First-principles data

GGA-PBEsol run on WCo3 (#139) finished: D(E) averaged from about 0.4 eV below to about 0.4 eV above EF = 1.011 states/eV per atom, spin polarisation in the vicinity of the Fermi level = -3.64 %, maximum spin magnetic moment on a single atom = 0.172 μB
GGA-PBEsol run on ordered Ba0.5Sr0.25Ca0.25 (#99), neutral point defect Ba_Ca, 32-atom cell finished: D(E) averaged from about 0.4 eV below to about 0.4 eV above EF = 1.376 states/eV per atom